Calculated properties

interstitial O near the interface of HfO2 on Si(001), 0.6 Å into the Si from interface 1, the upper (001) face of Si against HfO2, bonded to 2 Si at charge 0, bonded to 1 Hf + 1 Si at charge -2 | hybrid DFT (HSE06) (remark: one site in one model) | spin-only total magnetic moment of the supercell, charge state 0 0.00 μB | length of the shortest bond formed by the O atom, with Si, charge state 0 1.613 angstrom | q_IAO(O), charge state 0 -0.90 e
amorphous oxide of In and Ga in the atomic ratio 1:1, O atom (bonded to 2 In and 1 Ga; 3.45 Å from the defect) at an O vacancy (charge +2; the missing O was bonded to 1 In and 2 Ga; nearest metals Ga at 2.2 Å, Ga at 2.3 Å, In at 2.5 Å, Ga at 2.8 Å and Ga at 3.6 Å) | HSE06 on r2SCAN geometries (remark: such values missed their lab check; a learned potential made the glass) | C_Q(¹⁷O) 4.76 MHz
AuAl2 (space group Fm-3m), La migration by the vacancy mechanism, on Al's site, paired with a vacancy of Al, rich limits set by the pure elements or spontaneous vacancies, ignoring other compounds | RPBE on r2SCAN geometries (remark: the same calculation in r2SCAN missed its lab check; an upper bound; diffusion in real samples may be far faster) | activation energy for diffusion including vacancy formation in the gold-rich limit 0.45 eV | activation energy for diffusion including vacancy formation in the aluminum-rich limit 1.08 eV
β-Ga2O3 (space group No. 12), Tc-on-Ga substitution, charge +1, spin 3/2, on the Ga site with 6 O at a mean 2.00 Å, about Cs symmetry, nucleus: Tc with 6 O at 1.97 to 2.05 Å, part of the defect and with the most spin | hybrid DFT (HSE06) | Voronoi spin population of the atom 2.429 electrons | atomic s spin population ρ_s (PAW sphere) 0.011 electrons | integrated p spin density inside the atomic PAW sphere 0.008 electrons | d-orbital spin population in the atom's PAW sphere 2.315 electrons | f-electron spin density integrated over the atomic PAW sphere 0.002 electrons